DFT results

With HSE06, we obtain for RbNa2SbO4 (I-42m) (remark: doubtful) a hole effective mass (harmonic mean over directions) of 3.348 m_0.
Calculations on Ga₅AlPSb₅ (P1) with HSE06 yield a calculated largest Eg near the Fermi energy of 0.302 eV and a calculated electronic gap between occupied and empty levels of 0.302 eV.
With r2SCAN+SOC, we obtain for the (101̄0) facet of Pd₆Sb₂P (P6̄2m) (12.0 Å film) a near-Fermi-level density of states (DOS, window half-width ≈ 0.2 eV) of 0.439 states/eV per atom.
Calculations on the (101) facet of VIr₃In₂ (P4/mmm) (11.2 Å film) with r2SCAN yield a work function φ of 4.31 eV.
Calculations on ScHf2Al3 (Imma) with OFR2 yield a near-Fermi-level density of states (DOS, window half-width ≈ 0.4 eV) of 0.740 states/eV per atom.
With HSE06, we obtain for O-site Cl (Cl_O) in fluorite PuO₂ (1 in 16) a net spin magnetic moment per cell of 33 μ_B.
Calculations on Cd₃ZnTe₂Se₂ (C2) with PBEsol yield a transverse wave speed cT in a polycrystalline solid of 1.726 km s⁻¹ and a ΘD (elastic) of 187.5 K.
Calculations on neutral antisite Si on the Ge sublattice (Si_Ge) (site 3 of 3) in Ge₃Si₁₁ (Cm) (28-atom cell, Si-rich) with HSE06 (remark: doubtful: it includes the strain energy of another functional's geometry) yield a ΔEf of 0.00 eV.